{"compound": "AsIn2N", "space_group": "P-4m2", "method": "GGA-PBE", "remark": "doubtful", "⟨v_F⟩ [10⁵ m/s]": 2.713}